DFT-PBEsol run on Ni5CoFe2 in Pmmm finished: formation enthalpy = -0.07 eV atom⁻¹
LDA (VWN) run on Pd3ScB in Pm-3m finished: electronic density of states near the Fermi level (within about 0.2 eV) = 0.756 states/eV per atom
PET-OMAD-S (machine-learned potential) run on L11 CuPt in R-3m, -1.6% equibiaxial strain in (10-10) finished: elastic strain energy = 7.565 meV per atom, mean in-plane stress (negative in compression) = -5.812 GPa
DFT-PBEsol run on chalcopyrite SnCdAs2, +1.5% biaxial strain parallel to (110), zero out-of-plane strain finished: nearest-neighbor distance averaged over all atoms = 2.649 angstrom, min. Cd–1NN distance = 2.659 angstrom, largest Cd–ligand distance in the first coordination shell = 2.669 angstrom
r2SCAN+D3(BJ) run on AgC6F5 in Cmcm, [001], [100] shear strain component = +2.25% finished: calculated energy band gap = 3.15 eV
DFT-r2SCAN run on Ga3InLa4O12 in P-1 finished: volume = 12.5 Å³/atom
RS-DDH run on HgCl2 in Pnma, +4.5% biaxial strain parallel to (100), zero out-of-plane strain finished: calculated energy band gap = 5.76 eV [measured: unstrained HgCl2 (Pnma): band gap 4.4 eV]
DFT-r2SCAN run on Sc3As2S in P-3m1 finished: lattice parameter a = 3.820 angstrom, unit-cell edge length c = 9.342 angstrom, mass per unit volume = 4.455 g/cc, nearest-neighbor distance averaged over all atoms = 2.692 angstrom
DFT-PBEsol run on Co3MnLa2P4 in P-4m2, constrained to the La2MnIr3P4 lattice finished: nearest-neighbor distance averaged over all atoms = 2.510 angstrom, d_avg (Co site to first-shell neighbours) = 2.364 angstrom
HSE06+D3 run on C8H10 in Pbca, -1.5% equibiaxial strain in (100) finished: calculated lowest direct band-gap energy E_dir = 7.119 eV
DFT-PBEsol run on Sb3Al2N3P2 in Cm finished: formation enthalpy = -0.10 eV atom⁻¹
DFT-HSE06 run on Al2In3Sb3As2 in Cm, -2% equibiaxial strain in (001) finished: calculated energy band gap = 0.86 eV
DFT-HSE06 run on NbLu2LiO6 in P21/c finished: calculated lowest direct band-gap energy E_dir = 5.311 eV
DFT-r2SCAN run on Sr2CaAl7 in P-4m2 finished: formation enthalpy = -0.20 eV atom⁻¹
optB86b-vdW+U run on MgMn2Cl6 in C2/m (remark: not the ground state) finished: calculated energy band gap = 3.67 eV
DFT-PBEsol run on InGaCuO4 in R3m finished: volume = 11.5 Å³/atom
PET-OMat-S (machine-learned potential) run on Al6Rh2CuCo2Ru in Pmm2 finished: frequency of the lowest Γ-point optical mode (negative values denote imaginary frequencies) = 124.9 1/cm
r2SCAN+D3(BJ) run on C10H24P2O4 in C2/m, +2% [001] uniaxial strain finished: calculated energy band gap = 3.73 eV
OFR2 run on SnLu3C in Pm-3m finished: electronic density of states near the Fermi level (within about 0.2 eV) = 0.393 states/eV per atom
DFT-HSE06 run on cubic In2Ge2O7, -1.5% equibiaxial strain in (111) finished: lattice parameter a = 9.686 angstrom, mass per unit volume = 7.122 g/cc, nearest-neighbor distance averaged over all atoms = 1.928 angstrom, min. Ge–1NN distance = 1.851 angstrom, largest Ge–ligand distance in the first coordination shell = 1.913 angstrom, (111) out-of-plane strain = 1.786 %
DFT-PBEsol run on Mg3RuPd2Ge3 in P-62m finished: frequency of the lowest Γ-point optical mode (negative values denote imaginary frequencies) = 103.0 1/cm
mTASK run on InCs2H5 in P4/mmm, -1% [110] uniaxial strain (remark: doubtful: the differences between the cells may be largely numerical noise or rounding) finished: hole effective mass (harmonic mean over directions) = 1.408 m0
DFT-PBEsol run on Sn3Pb4Se7 in R3m finished: formation enthalpy = -0.50 eV atom⁻¹
GW (G0W0@LDA) run on cubic PbCsCl3 in Pm-3m, -1% equibiaxial strain in (001) finished: calculated lowest direct band-gap energy E_dir = 3.014 eV